rev-vdW-DF2 run on Al(CH3)2Cl2 adsorbed on Al/Ru-terminated RuAl(110) (remark: a bond is so stretched that an adsorbate may be little more than its pieces; some starts fell apart, so it may be short-lived) finished: shortest Al–Ru bond length between adsorbate and surface = 2.51 Å, minimum Al(ads)-Al(surf) bond distance = 2.71 Å, shortest C–Ru bond length between adsorbate and surface = 2.22 Å, shortest H–Ru bond length between adsorbate and surface = 1.84 Å, shortest Cl–Ru bond length between adsorbate and surface = 2.56 Å, shortest Cl–Al bond length between adsorbate and surface = 2.54 Å